DFT results

According to r²SCAN, HfO2 with a largely disordered Ru3Pb metal gate, with 2 interfacial O atoms per nm² (remark: a learned potential made the glass) has a work function of the parted electrode of 5.124 eV and a unrelaxed work of separation of 2.059 J/m².

At the r²SCAN level, ZrO2 with a Sn3V metal gate (remark: a learned potential made the glass) shows a work function of the parted electrode of 4.146 eV and a unrelaxed work of separation of 0.762 J/m².

At the r²SCAN level, Al2O3 with a largely disordered NbNi metal gate, with 2 interfacial O atoms per nm² (remark: a learned potential made the glass) shows a work function of the parted electrode of 4.189 eV and a unrelaxed work of separation of 2.615 J/m².

At the r²SCAN level, ZrO2 with a crystalline Ag3Ni metal gate, with 2 interfacial O atoms per nm² (remark: a learned potential made the glass) shows a work function of the parted electrode of 5.329 eV and a unrelaxed work of separation of 1.807 J/m².

According to r²SCAN, Al2O3 with a Pt3Mg metal gate (remark: a learned potential made the glass) has a work function of the parted electrode of 3.840 eV and a unrelaxed work of separation of 1.803 J/m².

According to r²SCAN, ZrO2 with a crystalline MoNi metal gate, with 4.5 interfacial O atoms per nm² (remark: a learned potential made the glass) has a work function of the parted electrode of 5.218 eV and a unrelaxed work of separation of 2.849 J/m².

At the r²SCAN level, HfO2 with a Cr3W metal gate (remark: a learned potential made the glass) shows a work function of the parted electrode of 4.116 eV and a unrelaxed work of separation of 3.177 J/m².

At the r²SCAN level, HfO2 with a Mn3Nb metal gate (remark: a learned potential made the glass) shows a work function of the parted electrode of 3.899 eV and a unrelaxed work of separation of 3.137 J/m².

At the r²SCAN level, In3W on amorphous Al2O3 (remark: a learned potential made the glass) shows a work function of the parted electrode of 4.031 eV and a unrelaxed work of separation of 0.433 J/m².

According to r²SCAN, HfO2 with a crystalline Nb3Pb metal gate, with 4.5 interfacial O atoms per nm² (remark: a learned potential made the glass) has a work function of the parted electrode of 4.539 eV and a unrelaxed work of separation of 2.284 J/m².

According to r²SCAN, largely disordered Mg on amorphous HfO2 with 2 O/nm² between them (remark: a learned potential made the glass) has a work function of the parted electrode of 3.785 eV and a unrelaxed work of separation of 2.595 J/m².

At the r²SCAN level, HfO2 with a crystalline Au3Ta metal gate, with 4.5 interfacial O atoms per nm² (remark: a learned potential made the glass) shows a work function of the parted electrode of 5.759 eV and a unrelaxed work of separation of 3.478 J/m².